DFT-PBEsol run on Pt3Al4 (C2/m, No. 12) finished: average DOS within approximately ±0.4 eV of the Fermi level = 0.298 states/eV per atom